amorphous C0.61Si0.39 (2.180 g/cm3) by r2SCAN+rVV10 (remark: a learned potential made the glass) => modulus of elasticity in tension 165 GPa, bond length (mean) 1.835 Å, ΔE_f 0.495 eV/atom, hydrostatic pressure -7.3 GPa
amorphous C–H (94 at.% C and 6 at.% H, 2.424 g/cm3) by r2SCAN+rVV10 (remark: a learned potential made the glass) => modulus of elasticity in tension 326 GPa, average coordination number 3.22, bond length (mean) 1.454 Å, ΔE_f 0.566 eV/atom, hydrostatic pressure 3.0 GPa